According to r2SCAN+rVV10, for the best-conducting or the mean polarisation, SeIBr₂ in No. 44 has a lowest plasmon energy (best-conducting or mean polarization) of 4.09 eV.
According to PBEsol, for the best-conducting or the mean polarisation, Li₂Ga₃ in No. 127 (wavelength: 300, thickness: 10) (remark: above a zero of ε1 at 4.07 eV that is too damped to count) has a lowest plasmon energy (best-conducting or mean polarization) of 13.12 eV.
According to r2SCAN+rVV10, for the best-conducting or the mean polarisation, LiMg₃Pt₂ in No. 224 has a lowest plasmon energy (best-conducting or mean polarization) of 7.61 eV.
At the r2SCAN+rVV10, for the best-conducting or the mean polarisation level, NbPdSi in No. 62 shows a lowest plasmon energy (best-conducting or mean polarization) of 20.66 eV.